1. body-centered cubic Au: rSCAN (remark: doubtful) DOS near EF (about ±0.2 eV) 0.271 states/eV per atom
2. TiAlO3 in R3c: DFT (LDA) DOS near EF (about ±0.2 eV) 0.486 states/eV per atom, spin polarization around the Fermi energy 97.49 %, maximum site-projected spin moment 1.022 μ_B
3. In2Al2N3P in Pmm2, +1.5% strain applied along the [100] axis: PBE+D4 DOS near EF (about ±0.2 eV) 0.069 states/eV per atom
4. Nb2B in I4/mcm: DFT-PBEsol DOS near EF (about ±0.2 eV) 0.564 states/eV per atom
5. NiSi2 in Fm-3m, +2.4% biaxial strain in the (001) plane: DFT-PBE DOS near EF (about ±0.2 eV) 0.305 states/eV per atom, avg. Fermi velocity vF 6.783 10⁵ m/s, total energy per atom referenced to zero strain 6.398 meV atom⁻¹, avg. in-plane stress (+ = tension) 3.330 GPa
6. Fe2PtNi in Pmmm: DFT-PBEsol DOS near EF (about ±0.2 eV) 0.629 states/eV per atom, avg. Fermi velocity vF 4.139 10⁵ m/s, spin polarization around the Fermi energy -41.19 %, maximum site-projected spin moment 2.667 μ_B
7. Pd2Ni2GeSi3 in Pm: DFT (LDA) DOS near EF (about ±0.2 eV) 0.342 states/eV per atom
8. TaTiN2 in Imm2: DFT-PBE DOS near EF (about ±0.2 eV) 0.651 states/eV per atom, shear modulus (VRH average) 192.0 GPa, VRH-averaged elastic modulus E 472.1 GPa, νH 0.230, longitudinal sound speed in the polycrystalline material 7.301 km s⁻¹, S-wave velocity of the polycrystalline material 4.326 km s⁻¹
9. Nb2MoReSeS7, 2D slab: DFT-PBE DOS near EF (about ±0.2 eV) 0.339 states/eV per atom
10. Li2DyIn in Fm-3m: DFT (LDA) (remark: doubtful) DOS near EF (about ±0.2 eV) 4.393 states/eV per atom, avg. Fermi velocity vF 0.347 10⁵ m/s
11. PtNiGeSi in Pm: DFT-PBEsol DOS near EF (about ±0.2 eV) 0.269 states/eV per atom
12. RhCuAl4 in P4/mmm: DFT-PBE DOS near EF (about ±0.2 eV) 0.481 states/eV per atom
13. Nb in Im-3m: LAK DOS near EF (about ±0.2 eV) 1.527 states/eV per atom, avg. Fermi velocity vF 5.427 10⁵ m/s, shear modulus (VRH average) 24.38 GPa, VRH-averaged elastic modulus E 69.65 GPa, elastic stiffness c11 221.5 GPa, elastic stiffness c12 132.4 GPa [measured: shear modulus 38 GPa (bcc), Young's modulus 103 GPa, C11 246.5 GPa (bcc, single crystal, 300 K), C12 134 GPa (single crystal, 298 K, adiabatic)]
14. Ge2S3Te in P3m1: PBE+D3(BJ) DOS near EF (about ±0.2 eV) 0.364 states/eV per atom
15. Ni4AgCuSn2 in R-3m: DFT-PBE DOS near EF (about ±0.2 eV) 0.557 states/eV per atom
16. TaNb2C3 in P-3m1, on the lattice of TaNb2N3: LDA (VWN) DOS near EF (about ±0.2 eV) 0.329 states/eV per atom
17. Ag2NiSn in Pmm2, (001) plane strained biaxially by +4.5%, remaining dimensions unchanged: DFT-PBEsol DOS near EF (about ±0.2 eV) 0.541 states/eV per atom, total energy per atom referenced to zero strain 46.92 meV atom⁻¹, avg. in-plane stress (+ = tension) 9.174 GPa
18. Ru3Ir in R-3m: DFT-PBEsol DOS near EF (about ±0.2 eV) 0.968 states/eV per atom, avg. Fermi velocity vF 6.302 10⁵ m/s, intraband plasma frequency ωp (isotropic average) 9.696 eV, in-plane Drude plasma frequency 10.02 eV, intraband plasma frequency ωp (E ∥ c) 9.012 eV, (ρλ)_avg over directions 3.978 10⁻¹⁶ Ω m²
19. TaWS4 in P-6m2, -1% biaxial strain in the (0001) plane: DFT-PBE DOS near EF (about ±0.2 eV) 0.384 states/eV per atom
20. Ba2CuWO6 in I4/m: DFT-PBE (remark: doubtful: the run may have ended in a false, metastable or unconverged electronic or spin state) DOS near EF (about ±0.2 eV) 0.257 states/eV per atom, maximum site-projected spin moment 0.000 μ_B
21. ZrCd in P4/nmm: LAK DOS near EF (about ±0.2 eV) 0.572 states/eV per atom, avg. Fermi velocity vF 4.649 10⁵ m/s
22. TaSi3C4 in P3m1: r²SCAN+SOC DOS near EF (about ±0.2 eV) 0.281 states/eV per atom
23. α-Sn: PBE+SOC DOS near EF (about ±0.2 eV) 0.086 states/eV per atom
24. CaHg2Sb2 in I4/mmm, at 8 GPa: DFT-PBEsol DOS near EF (about ±0.2 eV) 0.436 states/eV per atom